Simulation summary

Task: estimate the r2SCAN+rVV10 result for AuY (010) in Cmcm.
Answer: work function 3.45 eV

Q: What does r2SCAN meta-GGA give for UAl3Si in P2/m?
A: The ΔE<sub>f</sub> is -0.17 eV/atom.

Q: What does r2SCAN meta-GGA give for Bi<sub>2</sub>CoU in P4/nmm (remark: the magnetic order is undecided)?
A: The net spin moment is 0.00 μB/atom.

Q: What does r2SCAN+rVV10 give for RhNa<sub>3</sub>F<sub>6</sub> (10-1) in P2<sub>1</sub>/c (differently terminated) (remark: perhaps lowered by a distortion)?
A: The surface energy γ is 0.98 J/m².

Q: What does r2SCAN meta-GGA give for Ti<sub>5</sub>N<sub>4</sub> in I4/mmm?
A: The net spin moment is 0.00 μB/atom.

Q: What does HSE06+D3 give for Sb2Te5O16F8 in P1?
A: The theoretical lowest direct bandgap is 3.52 eV, the volumetric mass density is 5.71 g/cm^3 and the decomposition energy (negative if stable) is 14 meV/atom.

Task: estimate the r2SCAN meta-GGA result for InYSr<sub>3</sub>O<sub>6</sub> in R-3c.
Answer: volumetric mass density 5.60 g/cm^3, decomposition energy (negative if stable) 35 meV/atom and cohesive energy per atom 5.55 eV/atom

Task: estimate the RPBE against the same structure result for rock-salt YTe in Fm-3m (compare: structure).
Answer: RPBE energy relative to the lower-energy structure reported for its trial 39 meV/atom

Task: estimate the r2SCAN+rVV10 result for CaHBr in P4/nmm.
Answer: volumetric mass density 3.47 g/cm^3 and decomposition energy (negative if stable) -42 meV/atom
As measured, it has a density of 3.38 g/cm³ (PbClF type, 298 K).

Task: estimate the r2SCAN+rVV10 result for Ta<sub>2</sub>PbO<sub>6</sub> in Amm2.
Answer: volumetric mass density 8.90 g/cm^3, decomposition energy (negative if stable) 39 meV/atom and cohesive energy per atom 6.87 eV/atom

Q: What does r2SCAN give for zinc-doped GaAs with a dopant concentration of 10^20.25 cm⁻³, annealed at 475 °C after growth at 1000 °C, an anion share of 1 and a hydrogen partial pressure of 10^−1 bar?
A: The log10 p (cm^-3) is 20.23, the acceptor level E<sub>A</sub> is 0.0222 eV, the log₁₀ of the concentration of compensating charges in cm⁻³ is 18.79 and the thermodynamic supersaturation is -0.137 eV.

Task: estimate the r2SCAN+D3 result for La<sub>2</sub>BrClF<sub>4</sub> in R3m.
Answer: net spin moment 0.00 μB/atom

Q: What does r2SCAN meta-GGA give for a H<sub>i</sub> center in PdAcY<sub>2</sub> in Pnma?
A: The binding energy of a single interstitial H atom is 1.00 eV, the relaxation volume of one H interstitial is 1.8 Å3 and the change in total magnetization of the cell upon insertion of one H atom is -0.70 Bohr magnetons.

Task: estimate the r2SCAN+rVV10 result for RhSbS (100) in P2<sub>1</sub>3.
Answer: ionisation energy 5.08 eV

Q: What does PBE give for Sc/(AlN)_13/GaN (ε = +0%, In in channel layer 3) (remark: planes in order from the GaN)?
A: The n<sub>s</sub> is 41.6 10¹²/cm², the φ<sub>b</sub>,mean is 1.33 eV, the smallest out-of-plane buckling of a nitride atomic layer is 0.57 Å, the depth of the two-dimensional electron gas is 5.68 Å and the energy splitting between quantized subbands is 1.00 eV.

Q: What does DFT (PBE) give for BaLu4Rh5 in P4/mmm?
A: The volumetric mass density is 11.04 g/cm^3, the decomposition energy (negative if stable) is 56 meV/atom, the cohesive energy per atom is 5.45 eV/atom and the total density of states (TDOS) at E<sub>F</sub> is 0.47 per eV per atom.